First-principles data

With LDA, we obtain for CsRbBr<sub>2</sub> in P4/mmm, no. 123 an atomic volume of 33.6 Å³/atom.